| Formula | Space group | System | Functional | Remark | Result |
|---|---|---|---|---|---|
| P21/c Hf0.75Zr0.25O2 with 3.12% of the cations replaced by Si | - | stress-free, one quasi-random Hf23Zr8SiO64 cell | r2SCAN+rVV10 | - | monoclinic angle β 99.2 °; cell volume per cation 34.39 Å³ |
| short-circuited TaN(111)/Pca2_1-Hf0.5Zr0.5O2(001)/TaN(111) heterostructure with each electrode terminated by its Ta plane | - | 8 cation planes thick, ordered alloy, rock-salt TaN strained to fit the film, abrupt single-domain model, polarization counted from cubic fluorite, with 1/2 F added for each outermost cation at its top interface, polarized toward the top interface | PBEsol on r2SCAN+rVV10 geometries | the same calculation in HSE06 missed its lab check; an electrode reconstructed | electron injection barrier at the electrode from which the polarization points away 0.82 eV; n-type SBH (polarization into the interface) 0.71 eV; p-type SBH (polarization away from the interface) 3.23 eV; EF − EV at the interface that the polarisation points towards 3.34 eV |
| CHCO(ads) on Ir(100) | - | - | RPBE//rev-vdW-DF2 | the same calculation in rev-vdW-DF2 missed its lab check | formation energy (gas-phase references: CH4, H2O, H2) 2.81 eV |
| OH-terminated α-cristobalite SiO2(101) with 4.9 single Si-OH groups per nm² | - | band of the Si-O stretch of OH bonded to Si (mixed with the bend of OH bonded to Si; motion of the slab's own bonds; 7 modes per cell) at the reacting site before the step O-H* + Si(nPr)(OMe)3 → O-Si(OMe)3* + C3H8, 1.6 nm² cell | rev-vdW-DF2 | - | mean bond length ⟨r⟩ of the stretching bonds 1.645 angstrom |
| RuTi | Pm-3m | La_Ru defect, rich limits set by the pure elements or spontaneous vacancies, ignoring other compounds | r2SCAN | not checked against measurements; may not be converged with the cell's size | solution energy of La under Ru-rich conditions, relative to bulk La 6.06 eV; solution energy of La under Ti-rich conditions, relative to bulk La 4.36 eV |
| bare (-111) surface of monoclinic HfO2 | - | surface O atom (bonded to 3 Hf, and to Si of the adsorbate; 0.5 Å below the adsorbate-free surface's top heavy atom) beside intact adsorbed Si(OEt)4, coverage 0.76 per nm² | HSE06 ΔSCF on r2SCAN+rVV10 geometries | its lab check passed, but had no case like this | O 1s BE (vs. E_vac of the adsorbate-free surface, one-point calibration to experiment) 536.26 eV; ΔEB(O 1s) relative to the substrate line 0.78 eV |
| ZrO2:Ba,Nb (3.12 and 6.25 cat%, respectively) in the monoclinic P21/c phase | - | stress-free, one quasi-random Zr29Nb2BaO64 cell | r2SCAN+rVV10 | not checked against measurements | ΔE relative to the polar Pca2_1 phase -26.7 meV per formula unit |
| the gas-phase dissociation NbCl4(OtBu) → NbCl3(OtBu) + Cl | - | - | PBE0-D3(BJ)//ωB97X-D3(BJ) | not checked against measurements | bond dissociation energy at 0 K 3.21 eV |
| HfSiO4 (hafnium silicate) | I41/amd | F_O–B_Si, in its lowest form at each charge | DD-r2SCAN | the pair may not be bound; not checked against measurements | trace of the relaxation volume tensor for q = -2, EF at the VBM 0.5 Å³; trace of the relaxation volume tensor for q = -2, EF at the CBM -7.3 Å³; strain derivative of the defect formation energy, dE_f/dε, for biaxial tension in the (001) plane, q = -2, EF at the VBM 61 meV/%; strain derivative of the defect formation energy for uniaxial stress along [100] (tensile strain positive), charge state -2, EF at the VBM, minimum over defect orientations 9 meV/%; formation energy change per unit tensile strain under [100] uniaxial stress, highest value over orientations, q = -2, EF at the valence band maximum 49 meV/% |
| the aqueous cleavage of the Si-O bond of SiF3-OHf(OH)3 (a cluster model of a silicate of Hf) by water (helped by H3PO4) | - | 3 further explicit waters, etchant at 1 mol/L, an alternative to the lowest path found, associative path | r2SCAN-D4/SMD//B3LYP-D4 | this method missed its lab check; rough, as a constrained structure stands in for a saddle; the metal has fewer neighbors than in many solids, so may react far more easily than its film; the metal may hold too few waters; forms with a further bridge, which can be much lower, were left out | Gibbs free energy barrier at 25 °C (largest rise from the reactants or any preceding minimum) 43.9 kJ/mol |
| CH3 adsorbed on the PF3-precovered (4.3 nm⁻²), Co/Si-terminated CoSi(100) surface | - | 1.17 nm² cell | rev-vdW-DF2 | this method missed its lab check on clean surfaces | surface binding energy of the adsorbate, Eb (negative if bound) -2.37 eV; adsorption energy relative to that on the clean surface (positive = destabilized) -0.07 eV |
| amorphous oxide with a metal composition of In:Ga:Zn = 3:2:1 | - | O atom (bonded to 3 In; 3.55 Å from the defect) at interstitial H (charge -1; as a hydroxyl; nearest metals Zn at 2.4 Å, Ga at 2.4 Å, Ga at 2.5 Å, Ga at 2.7 Å and In at 2.9 Å) | r2SCAN | not checked against measurements; a learned potential made the glass; metals trap two of the electrons, and in HSE06 such forms are almost never as stable as charge +1; includes a lasting rearrangement of the glass; without the cell's charged background, about 0.2 eV higher per unit of positive charge; with the core hole its sign may differ | initial-state oxygen 1s core-electron binding energy minus its mean value in the film without defects -0.20 eV; initial-state O 1s core-level binding energy shift relative to the same atom in the defect-free structure 0.24 eV |
| rutile tin dioxide | - | Cd_Sn defect, charge +1, spin 3/2, about C1 symmetry, nucleus: O with 2 Sn at 2.12 to 2.13 Å and 1 Cd at 2.31 Å, with the most spin, mean of 2 alike | HSE06 | - | p-orbital spin population in the atom's PAW sphere 0.693 electrons |
| amorphous In-Ga-Zn oxide (In:Ga:Zn = 2:3:1) | - | Ga atom (bonded to 4 O and 1 H; to 5 O without the defect; 1.85 Å from the defect) at an O vacancy holding two H (charge 0; as two H on metals; the missing O was bonded to 1 In and 2 Ga; nearest metals In at 1.9 Å, Ga at 2.0 Å, Ga at 2.5 Å, Ga at 3.2 Å and Ga at 3.6 Å) | r2SCAN | such values missed their lab check; a learned potential made the glass; includes a lasting rearrangement of the glass | nuclear quadrupole coupling constant C_Q of ⁷¹Ga -14.9 MHz; electric-field-gradient (EFG) asymmetry η 0.47 |
| bare Cu(111) | - | C atom (in C4H10AlO; bonded to H, O and 2 C) of the adsorbed product of the step AlMe2(OiPr) → AlMe(OiPr)* + Me*, coverage 1.14 per nm² | RPBE ΔSCF on r2SCAN+rVV10 geometries | its lab check passed, but had no case like this; the product may have lower forms | C 1s BE (vs. EF, one-point calibration to experiment) 286.35 eV |
| SiH2(NHtBu)2 adsorbed on bare β-Ga2O3(010) | - | coverage 0.49 per nm², intact | RPBE-D3//r2SCAN+rVV10 | not checked against measurements; the surface is metastable, as it has a lower form; at best metastable, as a reacted form is lower in r2SCAN+rVV10; a bond of the surface opens | adsorption energy, negative when adsorption is favourable -2.99 eV |
| bare θ-TaN(0001), ending in Ta | - | O atom (bonded to 3 Ta of the surface; one of 2 alike) of reacted MoO2Cl2 (split into ClMo (on Ta), 2 × O (on Ta) and Cl (on Ta)), coverage 1.12 per nm² | r2SCAN ΔSCF on r2SCAN+rVV10 geometries | its lab check passed, but had no case like this; the surface is metastable, as it has a lower form; other products may be lower | O 1s BE (vs. EF, one-point calibration to experiment) 530.38 eV |
| zinc-blende aluminum phosphide | - | Gd_Al defect, in the growth that favours it most, with chemical potentials relative to the elements of -3.63 eV for Gd and -1.43 eV for Al | r2SCAN with HSE06 band edges + a polaron self-interaction correction | the guest's 4f shell is frozen; not checked against measurements | formation energy at the VBM for charge state +1 2.02 eV |
| bare Al(111) | - | W atom (in F4W; bonded to 4 F, and to Al of the surface) of the adsorbed product of the step WF5* → WF4* + F* (earlier: WF6 dissociates at its bond to F), coverage 0.91 per nm² | r2SCAN on r2SCAN+rVV10 geometries | not fully relaxed in its magnetic state; may be in another magnetic state; the product may have lower forms | atoms-in-molecules (AIM) charge on W in the ground state 0.29 e; Q_Bader of W (final state, incl. core-hole charge) 0.20 e; W atomic spin moment (ground state) 0.06 Bohr magnetons; W local magnetic moment (spin part, with core hole) 1.20 Bohr magnetons; increase in the adsorbate's Bader electron population with the core hole (an overestimate of the charge transfer) 1.03 |
| Nb_3 cluster on a 1T-PtSe2 monolayer | - | lowest form found, unreacted with the surface | rev-vdW-DF2 | the same calculation in r2SCAN+rVV10 missed its lab check; an atom lies within the surface; includes the cost of undoing the adatoms' reaction with the surface; includes a reaction with the surface; rests on an intact structure that is metastable against reacting with the surface | cluster binding energy per atom vs. separated adatoms on the surface (positive = bound) -1.57 eV |
| interstitial N2 molecule in a-GaZnO with Ga:Zn = 5:1 | - | mean over sites beside voids | HSE06 (relaxed in HSE06) | a learned potential made the glass; not checked against measurements; a lower hop is often missed; one hop doesn't show how mobile it is | minimum energy barrier for one N2 hop to another site at charge 0 1.82 eV |
| ZrSiO4 (zirconium silicate) | I41/amd | Pb_Si defect | r2SCAN | the spin is unsure; this charge state isn't settled | m_loc(Pb), q = +3, PAW-sphere projection 0.00 Bohr magnetons; m_loc(Pb), q = -1, PAW-sphere projection 0.25 Bohr magnetons |
| a shorted capacitor of wurtzite Al0.67Sc0.33N (0001) between Mo(110) electrodes | - | 8 cation planes thick, ordered alloy with zigzag chains of the rarer cation, bcc Mo strained to fit the film, abrupt single-domain model, with Ta in place of the metal of the electrode's first plane at its top interface, at the top electrode | RPBE on r2SCAN+rVV10 geometries | the same calculation in r2SCAN+rVV10 missed its lab check; includes any change in the interface's bonding | change in electron barrier height on polarisation reversal (pointing away from the electrode minus towards it) -0.66 eV |
| AlMo3 | Pm-3n | free-standing wire, 0.44 nm across and running along [110],, 7 atoms per repeat, as Al2Mo5 | RPBE on rescaled r2SCAN geometries | functionals differ widely on its moments | largest local magnetic moment on any atom 0.84 Bohr magnetons; algebraically smallest magnetic moment on any atom (largest moment defined as positive) -0.65 Bohr magnetons; net magnetic moment per 7-atom cell (sum of atomic moments) 0.09 Bohr magnetons |
| beta-silicon nitride | - | H_i–O_N, on the N site with 3 Si neighbours at a mean 1.73 Å, net spin 1 μB at charge -1 and 0 μB at charge -2, in a metastable form at charge -2 | DD-r2SCAN | one charge is never the lowest (negative U); the pair isn't bound at some charges | (2-/-) charge transition level above the VBM 6.08 eV; (2-/-) charge transition level below the CBM 0.87 eV |
| 4H-silicon carbide | - | Sc_Si–Be_Si, 4H polytype, charge 0, spin 1/2, on the quasi-cubic site of Si and the quasi-cubic site of Si, about C1 symmetry, nucleus: Si with 3 C at 1.81 to 1.83 Å, 2.93 Å from the atom with the most spin | HSE06 | the isotropic part lacks core polarization | ²⁹Si HFC Axx (principal value of smallest magnitude) 2.69 MHz; ²⁹Si A-tensor principal component of second-largest magnitude 3.21 MHz; largest-magnitude principal value of the ²⁹Si hyperfine tensor -12.7 MHz |
| Ru2Si | Pnma | free-standing wire, 0.58 nm across and running along [001],, 15 atoms per repeat, as Ru10Si5 | r2SCAN | - | fractional coordination loss 1 − ⟨Z⟩/Z_bulk of the ideal cut (neighbors within 2.94 Å) 44 %; ratio of undercoordinated to total atoms Nuc/N_tot for the ideal bulk truncation 100 % |
| an intermediate of the gas-phase ligand exchange WOF4 + Ga(CH3)3 → WO(CH3)F3 + Ga(CH3)2F | - | singlet, with both the old and the new bonds, off the path | ωB97M-V//ωB97X-D3(BJ) | not checked against measurements | enthalpy relative to the separated reactants at 298 K -36.0 kJ/mol |
| rock-salt magnesium oxide | - | H_i–Ti_Mg, charge 0, spin 1/2, about Cs symmetry, nucleus: Ti with 1 H at 1.62 Å and 6 O at 2.15 to 2.18 Å, part of the defect and with the most spin | r2SCAN on HSE06 geometries | - | Voronoi spin population of the atom 0.887 electrons |
| unsupported (001) nanosheet comprising 6 cationic layers of m-HfO2 (P21/c) | - | 2×1 cell, bare, doped with 2 Sc for Hf and 1 O vacancy per 53 Å² cell, dopants in the outermost cation layer | r2SCAN+rVV10 | not checked against measurements; the k-mesh can miss a band edge | IP (surface near the dopants) 7.15 eV; ionisation potential of the surface furthest from the dopants 7.40 eV; χ (dopant-side surface) 2.97 eV; electron affinity χ on the far side of the film 3.22 eV; calculated band gap (counting any surface states) 4.2 eV |
| zinc-blende InP | F-43m | Be on In's site next to P on In's site, charge +1, Cs symmetry, local vibrational mode: the 10th highest of 14 found about its light atoms, in a phonon gap | r2SCAN | further local modes may be missing; the cell may be too small | higher of the kinetic energy distribution (KED) fractions for the 2 phosphorus atoms 2.22 Å from the defect's beryllium 0.30; lesser of the fractional contributions to the mode kinetic energy from the 2 P neighbours 2.22 Å away from the Be of the defect 0.28; proportion of the vibrational mode's kinetic energy localised on the beryllium of the defect 0.12; kinetic energy fraction of the mode localized on a P neighbor at 2.29 Å from the defect Be 0.02 |
| Mo on W's site in free-standing monolayer WSSe (Janus 2H) | - | - | HSE06 | such sites, shapes and spins missed their lab check | net spin polarization N_↑ − N_↓ in the -1 charge state 1 Bohr magnetons; minimum Mo–S distance for defect charge -1 2.38 angstrom; Bader net charge on molybdenum in charge state -1 1.16 e |